When the nonpolar orthorhombic Pbcn polymorph of HfO2 in which Al occupies 6.25% of the metal positions and F occupies 3.12% of the anion positions (cell and ions relaxed to zero stress, single Hf30Al2O62F2 SQS cell) is calculated with r²SCAN+rVV10 (remark: not checked against measurements), the min(apc, bpc, cpc) is 4.877 angstrom, the bpc (apc ≤ bpc ≤ cpc) is 5.174 angstrom and the largest of the three pseudocubic cell lengths is 5.684 angstrom.
When interstitial Fe diffusion in β-Ga2O3 (path: the lowest for long-range travel along one line, charge +3) is calculated with HSE06 (remark: not checked against measurements), the activation barrier for hopping is 0.66 eV.
When the reaction RuCp2 → C10H9Ru* + H* (by C-H scission; RuCp2 = bis(cyclopentadienyl)ruthenium) on Cu2O(100) with 5.6×10¹⁴ cm⁻² bridging OH (copper native oxide model) (1.43 nm² of surface per supercell) is calculated with rev-vdW-DF2//r²SCAN+rVV10 (remark: r2SCAN+rVV10 missed its lab check on barriers; a higher saddle may lie on the way), the surface reaction barrier starting from the adsorbed state is 1.56 eV and the apparent activation energy relative to the separated reactants is 0.90 eV.
We ran ωB97X-D3(BJ) on the prereaction complex for gas-phase formation of Al(CH3)2(OOH) and H2 from AlH(CH3)2 and H2O2 by protonolysis (singlet spin state) and found that its interatomic distance for the H-H bond made in the reaction is 1.66 angstrom and its H–H Mayer bond order (bond formed in the reaction) is 0.10.